We ran r2SCAN+rVV10 on AsS2Sb2 (10-1) in C2/m, No. 12 (terminated by S over Sb and As) and found that its tensile surface stress averaged over directions is 0.2 N/m.

We ran r2SCAN+rVV10 on a random mixed crystal of Si(S1−xSex)2 (x = 0.75) in Ibam, No. 72 and found that its mean nearest neighbour distances (Si–S) is 2.14 Å and its mean nearest neighbour distances (Si–Se) is 2.28 Å.

When NpSi (001) in Cmcm, No. 63 (terminated by Si over 2 Np) is calculated with r²SCAN, the tensile surface stress averaged over directions is 0.8 N/m.

We ran r²SCAN on Ca5O6Sr (10-1) in C2/m, No. 12 (terminated by Ca5O6Sr over Ca5O6Sr) and found that its outer atoms move out from slab middle (O) is -0.06 Å, its outer atoms move out from slab middle (Sr) is 0.12 Å and its outer atoms move out from slab middle (Ca) is -0.06 Å.

We ran r²SCAN on AsAuCa (0001) in P63/mmc, No. 194 (terminated by a half-occupied layer of Ca over AuAs) and found that its surface energy is 0.90 J/m2.

We ran PBE0 on Y on Hf's site next to interstitial H in HfSiO4 in I41/amd and found that its binding energy (positive if they attract) (Y_Hf(0) + H_i(+1) → Y_Hf–H_i(+1)) is 0.23 eV, its binding energy (positive if they attract) (Y_Hf(-1) + H_i(+1) → Y_Hf–H_i(0)) is 0.50 eV and its binding energy (positive if they attract) (Y_Hf(-1) + H_i(-1) → Y_Hf–H_i(-2)) is -0.26 eV.

When a dilute Cu impurity in AlCaPt in Pnma, No. 62 is calculated with r²SCAN (remark: it replaces Pt), the heat of solution at saturation is 0.12 eV and the change of volume is 0.5 Å³ per solute atom.

We ran r²SCAN on Ca2LaO6Sb (10-1) in P21/c, No. 14 (terminated by O over O, O and Ca2LaSb) and found that its filled surface states above valence top is 0.17 eV, its empty surface states below conduction bottom is 0.83 eV and its tensile surface stress averaged over directions is 1.6 N/m.

We ran r²SCAN on Zr at the La position next to the O self-interstitial (Zr(La)–O(i)) in hexagonal La2O3 (remark: the host may rearrange around Zr_La–O_i(-3)) and found that its metastable transition level above valence band (-2/-3) is 4.37 eV.

We ran r2SCAN+rVV10 with HSE06 band edges on N at the O position (N(O)) in C16H16O5S in P-1, No. 2 (crystallographic site 2i, (x, y, z) = (0.38, 0.75, 0.55)) and found that its unpaired electrons (charge 0) is 1 and its unpaired electrons (charge -1) is 0.00.

When Heusler InPd2Y (111) (terminated by Pd over Y) is calculated with r²SCAN, the work function is 3.83 eV.

We ran r2SCAN with HSE06 band edges on a Ca-on-Sr antisite (Ca(Sr)) in ordered Sr0.5Ca0.5CO3 in Pmc21, No. 26 (growth conditions most conducive to defect formation) (remark: further charges may be stable) and found that its formation energy with Fermi level at valence band top (charge 0) is 0.15 eV.